Na₂Cu₅Si₄O₁₄ (P1̄), temperature: 300, grain: 50, mass of: Na, mass: 133.0 by Boltzmann equation in r2SCAN+U, with Na's mass set to 133 → mean phonon Γ/ω at 300 K (r2SCAN+U BTE, atomic mass of one species altered) 2.14 %, κ_C/(κ_P + κ_C) at T = 300 K (phonon BTE, r2SCAN+U, mass substitution on one element) 13.79 %, 4ph share of the total scattering rate of heat-carrying phonons at 300 K (r2SCAN+U phonon BTE, mass substitution on one element) 10.5 %, κ-weighted median phonon MFP at 300 K with mass substitution on one element (Boltzmann transport, r2SCAN with Hubbard U) 40.7 nm
murdochite-type Mg₆MnO₈, temperature: 300, mass of: Mn, mass: 24.3 by Boltzmann equation in r2SCAN+U, with Mn's mass set to 24.3 → mean phonon Γ/ω at 300 K (r2SCAN+U BTE, atomic mass of one species altered) 0.80 %, κ_C/(κ_P + κ_C) at T = 300 K (phonon BTE, r2SCAN+U, mass substitution on one element) 3.89 %, 4ph share of the total scattering rate of heat-carrying phonons at 300 K (r2SCAN+U phonon BTE, mass substitution on one element) 4.3 %, κ-weighted median phonon MFP at 300 K with mass substitution on one element (Boltzmann transport, r2SCAN with Hubbard U) 37.6 nm